We ran scalar-relativistic r²SCAN on the isolated neutral Be–Al diatomic system (lowest electronic state found, spin-unrestricted) and found that its ⟨S²⟩ value at R = 1.2 Å is 3.75, its ⟨S²⟩ value at R = 1.3 Å is 3.75, its ⟨S²⟩ value at R = 1.4 Å is 3.75, its ⟨S²⟩ value at R = 1.5 Å is 3.76, its ⟨S²⟩ value at R = 1.6 Å is 3.76 and its ⟨S²⟩ value at R = 1.8 Å is 3.77.